{"formula": "α-cristobalite SiO2(101) surface with 4.9 single silanol groups per nm²", "case": "band of the umbrella of CH3 bonded to N (6 modes per cell) at the reacting site after the step Al-O-H* + Hf(NMe2)4 → Al-O-Hf(NMe2)3* + HNMe2 (earlier: AlMe3 monomer binds at O-H and loses Me as CH4, then H2O replaces the grafted group's Me with OH, releasing CH4 (twice)), cell area 1.6 nm²", "xc": "r2SCAN+rVV10", "remark": "not checked against measurements; the product may have lower forms", "infrared intensity per cell for polarization perpendicular to the surface [km/mol]": 17}